Simulation summary

formula  system  method  remark  result
clean ruthenium (0001) surface  reaction Ru(EtCp)2 → C14H17Ru* + H* (by C-H scission; Ru(EtCp)2 = bis(ethylcyclopentadienyl)ruthenium) at a full inhibitor layer of ethanethiol (bound by EtSH → C2H5S* + ½ H2; 6.3 per nm²), less one molecule per cell,, surface cell area 1.57 nm²  optB88-vdW//r²SCAN+rVV10  not checked against measurements  reaction energy (from the separated reactants to the adsorbed products) 0.11 eV
the reaction H2O* + I* → HI* + OH* on Mo(111)  -  RPBE//rev-vdW-DF2  not checked against measurements  reaction energy (each species adsorbed separately) 1.52 eV